crystal; case; theory; remark; F 1s binding energy shift relative to F bonded to Mo in gas-phase MoF6 [eV]
clean m-HfO2(001); "F atom (bonded to Mo; F-Mo 1.84 Å) of intact adsorbed MoF6, 0.95 nm⁻² coverage"; PBEsol ΔSCF on r2SCAN+rVV10 geometries; "not checked against measurements; the surface is metastable, as it has a lower form; partly dissociated, with a bond stretched by over 18%; at best metastable, as a reacted form is lower; a bond of the surface opens; less sure, as electrons probably drifted into a level that the hole pulls down"; -2.53